Simulation summary

When an In atom (bonded to 5 O at 2.07 to 2.28 Å) in amorphous mixed oxide of indium, gallium and zinc in the atomic proportions 2:2:1 (undefected host, quenched structure no. 2) is calculated with HSE06 on r2SCAN geometries (remark: such values missed their lab check, which had only other elements; a learned potential made the glass; the sign means little, as η is near 1), the ¹¹⁵In nuclear quadrupole coupling constant (C_Q) is -253 MHz.
When an In atom (bonded to 5 O; 3.81 Å from the defect) at an O vacancy holding two H (charge 0; as two H on metals; the missing O was bonded to 2 In and 1 Zn; nearest metals In at 2.1 Å, In at 2.5 Å, Zn at 2.5 Å, Zn at 2.6 Å and Zn at 3.7 Å) in reduced-density amorphous InGaZnO4 (ρ = 4.75 g cm⁻³) is calculated with r2SCAN (remark: such values missed their lab check, which had only other elements; a learned potential made the glass), the ¹¹⁵In nuclear quadrupole coupling constant (C_Q) is 227 MHz and the ηQ is 0.75.
We ran r2SCAN on an In atom (neighbours O at 2.03, 2.11, 2.18, 2.22 and 2.31 Å; nearest metal In at 3.00 Å; 2.0 Å from the defect) at an O vacancy (charge +2; the missing O was bonded to 2 In and 2 Zn; nearest metals In at 2.0 Å, Zn at 2.4 Å, In at 2.5 Å, Zn at 3.2 Å and Zn at 3.3 Å) in amorphous mixed oxide of indium, gallium and zinc in the atomic proportions 1:1:2 (remark: such values missed their lab check, which had only other elements; a learned potential made the glass; includes a lasting rearrangement of the glass) and found that its ¹¹⁵In nuclear quadrupole coupling constant (C_Q) is -331 MHz and its ηQ is 0.54.
When an In atom (bonded to 5 O and 1 H; to 5 O without the defect; 1.92 Å from the defect) at interstitial H (charge -1; as H on metal; nearest metals Zn at 1.6 Å, In at 1.9 Å, In at 2.4 Å, In at 3.1 Å and In at 3.2 Å) in amorphous mixed oxide of indium, gallium and zinc in the atomic proportions 4:2:3 is calculated with r2SCAN (remark: such values missed their lab check, which had only other elements; a learned potential made the glass; usually not the lowest form at this charge; includes a lasting rearrangement of the glass), the ¹¹⁵In nuclear quadrupole coupling constant (C_Q) is -59 MHz and the ηQ is 0.44.
When an In atom (bonded to 5 O at 2.04 to 2.33 Å) in amorphous mixed oxide of indium, gallium and zinc in the atomic proportions 4:1:1 (undefected host, quenched structure no. 2) is calculated with LAK on r2SCAN geometries (remark: such values missed their lab check, which had only other elements; a learned potential made the glass), the ¹¹⁵In nuclear quadrupole coupling constant (C_Q) is 109 MHz.
When an In atom (bonded to 6 O; to 5 O without the defect; 2.70 Å from the defect) at an O vacancy holding two H (charge 0; as two H on metals; the missing O was bonded to 4 In; nearest metals In at 1.8 Å, In at 2.4 Å, In at 2.5 Å, In at 3.1 Å and In at 3.7 Å) in In2O3 (amorphous) is calculated with HSE06 on r2SCAN geometries (remark: such values missed their lab check, which had only other elements; a learned potential made the glass), the ¹¹⁵In nuclear quadrupole coupling constant (C_Q) is -234 MHz.
When an In atom (bonded to 6 O at 2.10 to 2.50 Å) in amorphous mixed oxide of indium, gallium and zinc in the atomic proportions 1:4:1 (undefected host, quenched structure no. 1) is calculated with r2SCAN (remark: such values missed their lab check, which had only other elements; a learned potential made the glass), the ¹¹⁵In nuclear quadrupole coupling constant (C_Q) is -242 MHz and the ηQ is 0.87.
We ran HSE06 on r2SCAN geometries on an In atom (bonded to 6 O; 2.63 Å from the defect) at interstitial H (charge -1; as a hydroxyl; nearest metals In at 2.6 Å, Zn at 2.6 Å, In at 2.6 Å, In at 2.6 Å and Zn at 2.7 Å) in amorphous mixed oxide of indium, gallium and zinc in the atomic proportions 2:1:1 (remark: such values missed their lab check, which had only other elements; a learned potential made the glass; it may ionize in a larger cell; metals trap two of the electrons, and in HSE06 such forms are almost never as stable as charge +1) and found that its ¹¹⁵In nuclear quadrupole coupling constant (C_Q) is -234 MHz.
We ran HSE06 on r2SCAN geometries on an In atom (bonded to 5 O; 3.82 Å from the defect) at interstitial H (charge -1; as a hydroxyl; nearest metals In at 2.6 Å, In at 2.6 Å, Zn at 2.7 Å, Zn at 2.8 Å and Zn at 3.0 Å) in amorphous mixed oxide of indium, gallium and zinc in the atomic proportions 2:1:2 (remark: such values missed their lab check, which had only other elements; a learned potential made the glass; it may ionize in a larger cell; metals trap two of the electrons, and in HSE06 such forms are almost never as stable as charge +1; includes a lasting rearrangement of the glass) and found that its ¹¹⁵In nuclear quadrupole coupling constant (C_Q) is 245 MHz.
When an In atom (bonded to 5 O at 2.00 to 2.24 Å) in amorphous mixed oxide of indium, gallium and zinc in the atomic proportions 10:1:1 (undefected host, quenched structure no. 1) is calculated with r2SCAN with semicore states (remark: such values missed their lab check, which had only other elements; a learned potential made the glass), the ¹¹⁵In nuclear quadrupole coupling constant (C_Q) is 224 MHz.
We ran r2SCAN on an In atom (neighbours O at 2.17, 2.19, 2.22, 2.23, 2.23, 2.41 and 2.44 Å; nearest metal In at 3.26 Å; 2.81 Å from the defect) at interstitial H (charge +1; as a hydroxyl; nearest metals In at 2.7 Å, In at 2.8 Å, In at 2.8 Å, Ga at 3.0 Å and In at 3.2 Å) in amorphous oxide of In and Ga in the atomic ratio 3:1 (remark: such values missed their lab check, which had only other elements; a learned potential made the glass; includes a lasting rearrangement of the glass; the sign means little, as η is near 1) and found that its ¹¹⁵In nuclear quadrupole coupling constant (C_Q) is -112 MHz and its ηQ is 0.89.
When an In atom (bonded to 5 O and 1 H; to 6 O without the defect; 1.92 Å from the defect) at an O vacancy holding one H (charge +1; as H on metal; the missing O was bonded to 1 In and 3 Ga; nearest metals Ga at 1.8 Å, In at 2.0 Å, Ga at 2.5 Å, Ga at 2.7 Å and Ga at 3.0 Å) in amorphous oxide of In and Ga in the atomic ratio 1:1 is calculated with r2SCAN (remark: such values missed their lab check, which had only other elements; a learned potential made the glass), the ¹¹⁵In nuclear quadrupole coupling constant (C_Q) is -255 MHz and the ηQ is 0.41.
We ran LAK on r2SCAN geometries on an In atom (bonded to 5 O at 2.05 to 2.28 Å) in amorphous oxide of In and Zn in the atomic ratio 2:1 (undefected host, quenched structure no. 1) (remark: such values missed their lab check, which had only other elements; a learned potential made the glass) and found that its ¹¹⁵In nuclear quadrupole coupling constant (C_Q) is -222 MHz.
We ran HSE06 on r2SCAN geometries on an In atom (with a share of the trapped electrons; neighbours O at 2.17, 2.19 and 2.24 Å; nearest metal Zn at 3.09 Å; 2.58 Å from the defect) at interstitial H (charge -1; as a hydroxyl; nearest metals Ga at 2.4 Å, In at 2.6 Å, In at 2.7 Å, Zn at 3.3 Å and In at 3.6 Å) in amorphous In-Ga-Zn oxide (In:Ga:Zn = 3:1:2) (remark: such values missed their lab check, which had only other elements; a learned potential made the glass; it may ionize in a larger cell; metals trap two of the electrons, and in HSE06 such forms are almost never as stable as charge +1) and found that its ¹¹⁵In nuclear quadrupole coupling constant (C_Q) is -245 MHz and its ηQ is 0.57.
When an In atom (bonded to 4 O; to 5 O without the defect; 2.28 Å from the defect) at an O vacancy (charge 0; the missing O was bonded to 2 In and 1 Zn; nearest metals Zn at 1.6 Å, In at 1.9 Å, In at 2.3 Å, Zn at 2.7 Å and Zn at 3.1 Å) in amorphous In-Zn oxide (In:Zn = 1:3) is calculated with r2SCAN (remark: such values missed their lab check, which had only other elements; a learned potential made the glass; it may ionize in a larger cell), the ¹¹⁵In nuclear quadrupole coupling constant (C_Q) is 321 MHz and the ηQ is 0.72.
When an In atom (bonded to 5 O; to 6 O without the defect; 2.72 Å from the defect) at interstitial H (charge -1; as a hydroxyl; nearest metals Zn at 2.4 Å, In at 2.6 Å, In at 2.7 Å, In at 2.7 Å and In at 2.8 Å) in amorphous mixed oxide of indium, gallium and zinc in the atomic proportions 5:1:3 is calculated with LAK on r2SCAN geometries (remark: such values missed their lab check, which had only other elements; a learned potential made the glass; it may ionize in a larger cell; metals trap two of the electrons, and in HSE06 such forms are almost never as stable as charge +1), the ¹¹⁵In nuclear quadrupole coupling constant (C_Q) is -168 MHz.
When an In atom (bonded to 5 O; 2.76 Å from the defect) at interstitial H (charge -1; as a hydroxyl; nearest metals Ga at 2.5 Å, Ga at 2.7 Å, In at 2.8 Å, In at 3.0 Å and Ga at 3.2 Å) in amorphous mixed oxide of indium, gallium and zinc in the atomic proportions 2:3:1 is calculated with LAK on r2SCAN geometries (remark: such values missed their lab check, which had only other elements; a learned potential made the glass; it may ionize in a larger cell; metals trap two of the electrons, and in HSE06 such forms are almost never as stable as charge +1; the sign means little, as η is near 1), the ¹¹⁵In nuclear quadrupole coupling constant (C_Q) is -93 MHz.
We ran r2SCAN on an In atom (bonded to 5 O; to 6 O without the defect; 2.39 Å from the defect) at an O vacancy (charge +2; the missing O was bonded to 2 In, 1 Ga and 1 Zn; nearest metals Zn at 2.1 Å, In at 2.4 Å, Ga at 2.5 Å, In at 2.7 Å and Zn at 3.3 Å) in amorphous mixed oxide of indium, gallium and zinc in the atomic proportions 3:1:1 (remark: such values missed their lab check, which had only other elements; a learned potential made the glass; includes a lasting rearrangement of the glass) and found that its ¹¹⁵In nuclear quadrupole coupling constant (C_Q) is -157 MHz and its ηQ is 0.84.
We ran r2SCAN on an In atom (bonded to 5 O; to 6 O without the defect; 2.23 Å from the defect) at an O vacancy holding one H (charge +1; as H on metal; the missing O was bonded to 1 In and 2 Ga; nearest metals Ga at 1.8 Å, In at 2.2 Å, Ga at 2.3 Å, Ga at 3.4 Å and Ga at 3.7 Å) in amorphous oxide of In and Ga in the atomic ratio 1:5 (remark: such values missed their lab check, which had only other elements; a learned potential made the glass) and found that its ¹¹⁵In nuclear quadrupole coupling constant (C_Q) is 350 MHz and its ηQ is 0.59.